Calculated properties

Ta2Ga (I4/mcm), (310) surface by DFT-r2SCAN => work function Φ 3.96 eV